{"formula": "tetragonal K3SeO4F", "sg": "I4/mcm, no. 140", "xc": "LAK", "remark": "doubtful: it includes the strain energy of another functional's geometry", "ΔE_f [eV/atom]": -1.94}
{"formula": "tetragonal Ru8Ge", "sg": "I4/mmm, no. 139", "xc": "PET-OMat-S (machine-learned potential)", "ΔE_f [eV/atom]": 0.07}
{"formula": "trigonal MoW5N6", "sg": "P3m1, no. 156", "xc": "DFT (PBEsol)", "ΔE_f [eV/atom]": -0.23}
{"formula": "monoclinic MoCa3O6", "sg": "C2/m, no. 12", "xc": "DFT-LDA", "remark": "doubtful: it includes the strain energy of another functional's geometry", "ΔE_f [eV/atom]": -3.15}
{"formula": "tetragonal CoZnSe2", "sg": "P-4m2, no. 115", "xc": "rVV10", "remark": "not the ground state", "ΔE_f [eV/atom]": -0.15}
{"formula": "hexagonal WMo2N", "sg": "P6_3/mmc, no. 194", "xc": "DFT (r2SCAN)", "remark": "doubtful: it includes the strain energy of another functional's geometry", "ΔE_f [eV/atom]": 0.01}
{"formula": "orthorhombic Co2FeB", "sg": "Pnma, no. 62", "xc": "PET-OMat-S (machine-learned potential)", "ΔE_f [eV/atom]": -0.21}
{"formula": "trigonal Sn3Cu7Ni2", "sg": "P3m1, no. 156", "xc": "DFT (PBEsol)", "ΔE_f [eV/atom]": -0.03}
{"formula": "cubic In7Hg", "sg": "Fm-3m, no. 225", "xc": "DFT (PBEsol)", "ΔE_f [eV/atom]": -0.01}
{"formula": "TiCoSi", "sg": "F-43m", "xc": "DFT (r2SCAN)", "ΔE_f [eV/atom]": -0.54}
{"formula": "Mg2HfTiIr2Zn2", "sg": "P-4m2", "xc": "hybrid DFT (HSE06)", "ΔE_f [eV/atom]": -0.52}
{"formula": "SrMg2Ir4Si4", "sg": "I-42m", "xc": "PET-MAD-S 1.6 (machine-learned potential)", "ΔE_f [eV/atom]": -0.81}